1. TaNb9C5 (space group P3m1), boron at the carbon position (site 2 of 5), 20% B: optB88-vdW density of states N(E) averaged over approximately EF ± 0.4 eV 0.548 states/eV per atom
2. Ir3Pt (space group I4/mmm), neutral iridium monovacancy (site 2 of 2), 32-atom cell, Pt-rich: HSE06 (remark: doubtful: it includes the strain energy of another functional's geometry) defect formation energy 1.40 eV
3. Ta3WMn2(101) surface (space group P4/mmm), 11.7 Å film: r2SCAN magnetization M 0.34 μB per atom
4. AgInGeSe4 (space group I-4), neutral silver monovacancy, 35-atom cell: r2SCAN average outward movement of the atoms coordinating the defect site -0.157 Å, largest displacement of a host atom 0.173 Å
5. MgRu2B2 (space group P4/mbm): HSEsol density of states N(E) averaged over approximately EF ± 0.4 eV 0.225 states/eV per atom
6. La2Y3LuO9 (space group P3m1), neutral hydrogen at an interstitial site, 45-atom cell: HSE06 calculated largest eigenvalue gap in the neighborhood of the Fermi level 4.080 eV, calculated highest occupied to lowest unoccupied eigenvalue gap 1.107 eV, total spin moment per cell 1 μB, largest single-site spin moment (m_max) 0.143 μB
7. Rb2KAu3Bi2 (space group R-3m), neutral rubidium-on-potassium antisite, 32-atom cell: r2SCAN average outward movement of the atoms coordinating the defect site 0.012 Å, largest displacement of a host atom 0.033 Å
8. FeRh5Ga4 (space group P4/mmm), (110) surface, 8.4 Å film: BEEF-vdW density of states N(E) averaged over approximately EF ± 0.2 eV 0.505 states/eV per atom, near-EF spin polarization -10.85 %, largest single-site spin moment (m_max) 3.204 μB